Simulation summary

formula & case & method & remark & ΔPE at 15.78 fs [eV] & ΔPE at 31.91 fs [eV] & ΔPE at 50.57 fs [eV] & ΔPE at 73.06 fs [eV] & ΔPE at 95.57 fs [eV] & ΔPE at 118.37 fs [eV] \\
\hline
initially clean amorphous HfO$_2$ in which O is replaced by 2 F, 7.5 per square nanometre & recoil ejection of HfF5 from the surface, outward-normal kick to the whole HfF$_5$ group incl. shared ligands, 2 Hf-F and 4 F-Hf bonds to the surface, Hf 1.82 Å below the highest atom, 1.19 nm² cell, 0 K, single trajectory at 16.5 eV recoil & r2SCAN molecular dynamics & may be off, as the trajectory didn't conserve energy well; a learned potential made the glass & 1.88 & 3.56 & 4.69 & 6.41 & 7.59 & 7.87 \\